Computed values

GGA-PBE gives Pb2NbTiO6 (#123) ([110] axis strained uniaxially by +1%) a magnetic moment per atom of 0.01 μ_B/atom.
GGA-PBEsol gives CuAgCr2Ti2S8 (#44) a magnetic moment per atom of 0.43 μ_B/atom.
vdW-DF predicts that Hf2ZrVO8 (#65) (ε_biax = -3.6% in the (001) plane, all other strains zero) has a magnetic moment per atom of 0.08 μ_B/atom.
AM05+U predicts that EuBi3 (P4/mmm) (-0.75% biaxial strain in the (001) plane) has a magnetic moment per atom of 0.00 μ_B/atom.